Relaxed structures from a DFT study of these cases:
- bulk wurtzite Al0.75Y0.25N; ordered alloy with zigzag chains of the rarer cation, stress-free
- bulk rock-salt ZrN; stress-free
- a shorted capacitor of wurtzite Al0.75Y0.25N (0001) between Zr-ended ZrN(111) electrodes; 8 cation planes thick, ordered alloy with zigzag chains of the rarer cation, rock-salt ZrN strained to fit the film, abrupt single-domain model

They can include metastable forms, forms that only their symmetry keeps from distorting, and reference structures, such as a clean host or a free molecule. Many lattices were held, and may come from another functional. Learned potentials proposed many of the starting structures, and made any amorphous part.

A periodic stack of film and electrode (24 Al, 44 N, 8 Y and 16 Zr atoms), relaxed in r2SCAN+rVV10 with its third lattice vector free:
92
Lattice="6.4984 0 0 -3.4412 5.7344 0 -3.0415 -1.8 30.8026" pbc="T T T"
Y 2.941 5.665 0.074
N 3.508 -0.073 1.676
N 1.584 3.138 1.675
N -1.695 2.886 1.792
N -0.005 0.001 2.345
Al -0.051 3.873 2.354
Al 4.876 0.998 2.491
Al 3.172 3.839 2.492
Y 1.869 1.127 2.617
N 4.539 1.058 4.309
N 3.066 3.512 4.309
N -0.155 3.809 4.329
N 1.643 0.989 4.867
Al -1.801 2.822 4.988
Y -0.219 -0.128 5.05
Al 3.214 -0.05 5.094
Al 1.466 2.864 5.095
N 3.487 -0.137 6.909
N -1.725 2.867 6.926
N 1.518 3.144 6.91
N -0.089 -0.052 7.353
Al 4.842 0.966 7.645
Y 1.764 1.06 7.627
Al -0.095 3.844 7.591
Al 3.129 3.821 7.645
N 4.573 1.066 9.472
N 3.091 3.536 9.472
N -0.161 3.805 9.521
N 1.647 0.989 9.912
Al -1.792 2.826 10.149
Y -0.199 -0.118 10.195
Al 3.209 -0.023 10.222
Al 1.488 2.844 10.222
N 3.45 -0.122 12.058
N -1.727 2.866 12.081
N 1.514 3.105 12.058
N -0.103 -0.059 12.456
Al -0.103 3.841 12.702
Al -1.66 0.963 12.781
Y 1.724 1.037 12.839
Al -3.375 3.821 12.781
N -1.912 1.07 14.607
N -3.398 3.548 14.606
N -0.15 3.813 14.648
N 1.586 0.955 15.175
Al 3.223 -0.027 15.331
Al -1.777 2.837 15.29
Al 1.49 2.862 15.331
Y -0.324 -0.192 15.56
N 3.647 -0.057 17.132
N 1.664 3.251 17.13
N -1.624 2.928 17.247
Y 1.848 1.113 17.751
N -0.013 -0.005 17.858
Al 0.037 3.924 17.885
Al -1.586 1.051 18.061
Al -3.262 3.845 18.062
Zr 0.055 0.042 20.341
Zr -1.646 2.917 20.435
Zr 3.341 0.04 20.562
Zr 1.599 2.944 20.56
N -1.567 1.031 21.788
N 1.648 1.004 21.759
N -3.283 3.895 21.788
N -0.083 3.867 21.769
Zr -1.508 -0.884 23.032
Zr 1.729 -0.884 23.035
Zr -3.228 1.983 23.042
Zr 0.018 1.97 23.036
N -3.165 0.076 24.396
N 0.085 0.07 24.39
N -4.881 2.933 24.394
N -1.635 2.934 24.389
Zr -1.572 1.026 25.676
Zr 1.678 1.027 25.689
Zr -3.296 3.898 25.674
Zr -0.041 3.896 25.686
N -1.508 -0.881 27.01
N 1.772 -0.884 26.979
N -3.215 1.991 27
N 0.032 2.011 26.978
Zr -3.157 0.089 28.317
Zr 0.101 0.089 28.324
Zr -4.873 2.948 28.315
Zr -1.634 2.951 28.299
N 1.655 -0.726 29.9
N 0.113 1.841 29.899
N -1.35 -0.779 30.05
N -3.194 2.013 30.005
Al -1.513 1.073 30.616
Al -3.232 3.938 30.616
Al 1.719 1.059 30.668
